r2SCAN+U run on Li4Ni3Mn3W2O16 (Cm), (010) surface, on: anion finished: ΔE_H* (anion site) = -1.42 eV